Computed values

formula & space group & functional & remark & enthalpy of formation [eV/atom] \\
\hline
PtSnTa2Se8 & P3m1 & r2SCAN meta-GGA & doubtful: it includes the strain energy of another functional's geometry & -0.6 \\
Ru3ZnN & Pm-3m & PET-OMat-S (machine-learned potential) & - & 0.1 \\
Sn2CO6 & C222 & DFT (PBE) & - & -1.1 \\
Sn2PbSi & R3m & DFT (PBE) & - & 0.2 \\
HfW2TiO8 & P2/m & DFT (PBEsol) & - & -2.5 \\
SnSi4C5 & P3m1 & SevenNet-l3i5 (machine-learned potential) & - & 0.0 \\
CaPbSn2Se6 & P4/mmm & r2SCAN meta-GGA & doubtful: it includes the strain energy of another functional's geometry & -0.4 \\
VMoCSi & P3m1 & MACE-MPA-0 (machine-learned potential) & - & -0.2 \\
Na6PbWO8 & P2 & DFT (PBEsol) & - & -1.7 \\
TiFe3Ge8 & C222 & SevenNet-0 (machine-learned potential) & - & -0.2 \\
MgZn3S4 & P3m1 & DFT (PBEsol) & doubtful: it includes the strain energy of another functional's geometry & -1.0 \\
SnSi3Ge4 & P3m1 & DFT (PBE) & - & 0.1 \\